crystal & space group & observed & method & remark & ΔE$_{f}$ [eV per atom] \\
\hline
In4TeSe2S & P3m1 & - & SevenNet-l3i5+D3(BJ) (machine-learned potential) & - & -0.45 \\
Y$_{2}$O$_{3}$ (yttrium oxide) & P2$_{1}$/m & Y2O3 (C): formation enthalpy = -1905.3 kJ/mol (298 K) & DFT (PBE) & - & -3.49 \\
Zn5S3SeTe & C222 & - & revPBE+D3(BJ) & doubtful: it includes the strain energy of another functional's geometry & -0.68 \\
AgCuZrS$_{3}$ (silver copper zirconium sulfide) & Cmcm & - & LAK & doubtful: it includes the strain energy of another functional's geometry & -1.02 \\